Calculated properties

gas-phase dissociation TiCp(OH)2 → Ti(OH)2 + Cp | B2GP-PLYP-D3(BJ)//ωB97X-D3(BJ) (remark: not checked against measurements) | bond dissociation energy at 0 K: 4.06 eV
P_Se in free-standing puckered monolayer GeSe | HSE06 (remark: such sites, shapes and spins missed their lab check) | net spin moment (charge +1): 0.0 μB | distance from the P atom to its nearest neighbour, Ge (charge +1): 2.40 Å | Bader charge of the P atom (charge +1): -0.74 e | net spin moment (charge 0): 1 μB | distance from the P atom to its nearest neighbour, Ge (charge 0): 2.38 Å | Bader charge of the P atom (charge 0): -0.76 e